First-principles data

Within PET-OMat-S (machine-learned potential), ordered Sc<sub>0.4</sub>In<sub>0.4</sub>Al<sub>0.2</sub>N (I4mm) (remark: without LO-TO splitting) is found to have a highest zone-center phonon of 740 cm⁻¹.
Experiment gives unstrained Cu2O (Pn-3m) a band gap of 2.17 eV (300 K, direct). Within LAK, cuprite Cu<sub>2</sub>O (-1.5% [111] uniaxial strain) is found to have a theoretical band gap of 0.9 eV.
Al1 B2 N2 P1 (Cm) was studied in LDA, where its elastic Debye temperature equals 701.2 K.
cadmoindite (CdIn<sub>2</sub>S<sub>4</sub>) was studied in PBEsol, where its lowest optical phonon at the zone centre (negative if imaginary) equals 46.40 cm⁻¹ and its birefringence (extraordinary less ordinary index) equals 0.000.
In5N2Sb3 (I-4m2) (+1.6% biaxial strain in the (001) plane) was studied in PET-OMat-S (machine-learned potential), where its volume equals 27 Å³ per atom.
O5 Ta2 (Pmm2) (-1.2% [010] uniaxial strain) was studied in PBEsol, where its hole mass (harmonic mean over directions) equals 1.872 m_e, its energy relative to the unstrained cell equals 1.371 meV/atom and its uniaxial stress, positive in tension equals -3.021 GPa.
C2 N3 Nb2 Ti3 (Imm2) (biaxially strained by -2.25% in the (001) plane) was studied in PBEsol, where its volume equals 10 Å³ per atom.
ordered Mo<sub>0.5</sub>W<sub>0.5</sub>S<sub>2</sub> (P-6m2) was studied in rVV10, where its bulk modulus equals 59 GPa.
Fe1 Nb1 O6 Sr2 (P4/mmm) was studied in r2SCAN, where its lattice constant a equals 3.965 Å, its lattice constant c equals 8.057 Å, its density equals 5.507 g/cm³, its mean distance to the nearest neighbour equals 2.109 Å, its shortest distance from Nb to its first shell of neighbours equals 1.950 Å and its longest distance from Nb to its first shell of neighbours equals 1.982 Å.
Hf2 Nb1 O8 Ti1 (Cmmm) (biaxially strained by +2.4% in the (001) plane) was studied in WC, where its largest spin moment on one atom equals 0.446 μB.
A 2D form of S1 Se1 W1 (biaxial in-plane strain ε = -1%) was studied in HSE06 (remark: doubtful: the step to a band edge, which was taken from another method's bands, may not hold here), where its electron affinity equals 3.8 eV.
Within SCAN, ordered Hg<sub>0.5</sub>Zn<sub>0.5</sub>Te (R-3m) is found to have a theoretical band gap of 0.0 eV.